Simulation summary

* NiTa2Si2 (C2/m, #12): DFT-r2SCAN θD^el 487.5 K